First-principles data

Crystal; Symmetry; System; Functional; Remark; Energy of substitution [eV]
trigonal Ba3AlSb2O9; P-3m1; S dopant on an O site (next to 2 Sb), 1 in every 18 substituted; r²SCAN; doubtful; 3.90
orthorhombic barium orthosilicate; Pnma; B dopant on a Si site, 1 in every 4 substituted; GGA-PBEsol; -; 3.77
hexagonal Zr5Si4; P63/mcm; In dopant on a Si site (13-fold site), 1 in every 16 substituted; GAM; doubtful: it includes the strain energy of another functional's geometry; 2.03
rhombohedral Sb2Se2Te; R3m; P dopant on a Sb site (next to 3 Se and 3 Te), 1 in every 14 substituted; r²SCAN+D3(BJ); -; 0.82
L12 Au3Cu; -; Al dopant on a Cu site, 1 in every 8 substituted; GGA-PBEsol; -; -0.98
monoclinic Hg2Mo2O7; P2/c; Cd dopant on a Hg site, 1 in every 8 substituted; HSE; -; -0.66
orthorhombic WMo4Ge10; Fmmm; Bi dopant on a Ge site (next to 5 Ge, 2 Mo and 3 W), 1 in every 30 substituted; rev-vdW-DF2; doubtful: it includes the strain energy of another functional's geometry; 2.33
orthorhombic CsRbAs3; Fmmm; K dopant on a Cs site, 1 in every 6 substituted; r²SCAN; -; 0.25
hexagonal LiBaBi; P63/mmc; Sn dopant on a Bi site, 1 in every 8 substituted; GGA-PBEsol; -; 1.27
SrRu2O6; P-31m; Re substituting for Ru, 1 in 6; GGA-PBEsol; doubtful: the cells may be in different spin or electronic states, so their differences needn't come from the stated change; -2.69
rhombohedral WMoSi3C5; R3m; B dopant on a C site (next to 1 Mo and 3 Si), 1 in every 20 substituted; GGA-PBEsol; -; 1.03
rhombohedral bismuth selenide; R-3m; Ir dopant on a Bi site, 1 in every 14 substituted; rVV10; -; 1.29
VS; P-6m2; In substituting for V, 1 in 18; r²SCAN+D3(BJ)-ATM+SOC; -; 4.34
orthorhombic Ba2Au4AgZn3; C222; K dopant on a Ba site, 1 in every 6 substituted; r²SCAN; -; 1.48
orthorhombic Pb3O4 (red lead); Pbam; Hf dopant on a Pb site (site 1 of 2), 1 in every 12 substituted; DFT-LDA; doubtful: it includes the strain energy of another functional's geometry; -7.25
tetragonal Sr2SnO4 (strontium orthostannate); P42/ncm; Pt dopant on a Sn site, 1 in every 4 substituted; r²SCAN; -; 3.76
monoclinic Cd7ZnSe5Te3; Pm; P dopant on a Se site (site 2 of 5), 1 in every 10 substituted; GGA-PBEsol; -; 1.76
orthorhombic YAuOSe; Cmme; S dopant on an O site, 1 in every 8 substituted; GGA-PBEsol; -; 4.50
In3GaSe4; R3m; Br substituting for Se (site 3 of 4), 1 in 16; r²SCAN+D3(BJ); -; 0.84
L12 Ni3Ge; Pm-3m; Ru substituting for Ge, 1 in 8; SevenNet-0 (machine-learned potential); -; 1.40
In6GaP7; P1; S substituting for P (site 2 of 4), 1 in 14; mBEEF; doubtful: it includes the strain energy of another functional's geometry; 0.39
B4 magnesium selenide; -; Ca dopant on a Mg site, 1 in every 18 substituted; rVV10; doubtful: it includes the strain energy of another functional's geometry; -0.83
trigonal LuRhSn; P31m; Ag dopant on a Rh site (next to 6 Lu and 3 Sn), 1 in every 9 substituted; HSE; doubtful: it includes the strain energy of another functional's geometry; 1.09
orthorhombic CsLa2CuSe4; Cmcm; P dopant on a Se site (next to 1 Cu), 1 in every 16 substituted; DFT-LDA; doubtful: it includes the strain energy of another functional's geometry; 2.25
monoclinic Fe2CoGaC; P2/m; N dopant on a C site, 1 in every 6 substituted; PET-OMat-S (machine-learned potential); -; -0.49
zircon (ZrSiO4); -; Mg dopant on a Si site, 1 in every 6 substituted; r²SCAN; -; 7.71
ZrIr5P; P4/mmm; Na substituting for Zr, 1 in 4; r²SCAN; -; 5.93
TiAl3-type Pd3In; -; Ti dopant on an In site, 1 in every 8 substituted; rMS-RPBEl; doubtful: it includes the strain energy of another functional's geometry; -0.66
rhombohedral CsNbCl6 (cesium hexachloroniobate(V)); R-3m; Sn dopant on a Nb site, 1 in every 4 substituted; DFT-LDA; doubtful: it includes the strain energy of another functional's geometry; 3.47
B20 NiSi; P213; Ti substituting for Si, 1 in 16; GGA-PBEsol; -; -0.64
YMn2Pd9; P4/mmm; Li substituting for Pd (site 2 of 4), 1 in 18; MACE-MPA-0 (machine-learned potential); not the ground state; -0.48
PdTe2; P-3m1; Co substituting for Pd, 1 in 9; HSE; -; 0.63